Simulation summary

r²SCAN run on cubic AlCoMn2 [F-43m], Rh incorporated on the Co sublattice (Rh_Co), 1 in every 8 substituted finished: net spin magnetic moment per cell = 64 μ_B, maximum local spin moment = 3.710 μ_B